Simulation summary

the Ga₃AlN₃P (010) surface (Cm, No. 8) (d_slab = 6.7 Å) was studied in PBEsol, where its E_vac − E_CBM equals 3.79 eV.